## gas-phase dissociation nHexNH2⁺ → CH3CH2CH2CH2CH2CH2NH + H⁺, parent molecule: hexylamine
ωB97M-V//ωB97X-D3(BJ) results
remark: not checked against measurements
dissociation energy at 0 K: 9.14 eV

## breakup of the free negative ion AsH2⁻ into AsH⁻ and H fragments
ωB97M-V//ωB97X-D3(BJ) results
remark: not checked against measurements
dissociation energy at 0 K: 3.08 eV

## dissociation of gas-phase COBr⁺ into CBr⁺ and O
ωB97M-V//ωB97X-D3(BJ) results
remark: not checked against measurements
dissociation energy at 0 K: 8.01 eV

## TaCl(OH)⁻(g) → TaCl⁻(g) + OH(g)
ωB97M-V//ωB97X-D3(BJ) results
remark: not checked against measurements; includes a large, rough spin-orbit shift; a ground state's spin is unsure
dissociation energy at 0 K: 5.53 eV

## gas-phase dissociation SnH2Me2⁻ → SnH2Me⁻ + CH3
ωB97M-V//ωB97X-D3(BJ) results
remark: not checked against measurements; the ion is at best metastable
dissociation energy at 0 K: 0.52 eV

## gas-phase dissociation SiCl2(NEtMe)⁺ → SiCl(NEtMe) + Cl⁺
ωB97M-V//ωB97X-D3(BJ) results
remark: not checked against measurements
dissociation energy at 0 K: 9.08 eV

## gas-phase fragmentation of the CF3I⁻ anion to F⁻ and neutral CF2I
ωB97M-V//ωB97X-D3(BJ) results
remark: not checked against measurements
dissociation energy at 0 K: 3.03 eV

## gas-phase fragmentation of the GeCl3(OAc)⁻ anion to Cl⁻ and neutral GeCl2(OAc)
ωB97M-V//ωB97X-D3(BJ) results
remark: not checked against measurements
dissociation energy at 0 K: 2.02 eV

## F⁺ elimination from SiHFClI⁺ in vacuum to yield SiHClI
ωB97M-V//ωB97X-D3(BJ) results
remark: not checked against measurements
dissociation energy at 0 K: 14.13 eV

## the gas-phase dissociation WOS2⁻ → WS2 + O⁻
ωB97M-V//ωB97X-D3(BJ) results
remark: not checked against measurements; a ground state's spin is unsure
dissociation energy at 0 K: 8.71 eV

## the gas-phase dissociation RhCp(NMe3)⁺ → Rh(NMe3)⁺ + Cp
ωB97M-V//ωB97X-D3(BJ) results
remark: not checked against measurements; a ground state's spin is unsure
dissociation energy at 0 K: 3.51 eV

## gas-phase dissociation SiH3(CH2SiMe3)⁺ → SiH3 + CH2SiMe3⁺ (rearranged)
ωB97M-V//ωB97X-D3(BJ) results
remark: not checked against measurements
dissociation energy at 0 K: 0.95 eV

## gas-phase dissociation MoOCl(NEt2)⁻ → MoOCl⁻ + NEt2
ωB97M-V//ωB97X-D3(BJ) results
remark: not checked against measurements; a ground state's spin is unsure
dissociation energy at 0 K: 3.22 eV

## gas-phase dissociation AlMe(OMe)⁻ → Al(OMe) + CH3⁻
ωB97M-V//ωB97X-D3(BJ) results
remark: not checked against measurements
dissociation energy at 0 K: 2.34 eV

## the gas-phase dissociation ZrCl3(NEt2)⁻ → ZrCl2(NEt2) + Cl⁻
ωB97M-V//ωB97X-D3(BJ) results
remark: not checked against measurements
dissociation energy at 0 K: 2.56 eV

## the gas-phase dissociation MoBr5⁻ → MoBr4⁻ + Br
ωB97M-V//ωB97X-D3(BJ) results
remark: not checked against measurements; unsure, as CCSD(T) disagrees
dissociation energy at 0 K: 2.34 eV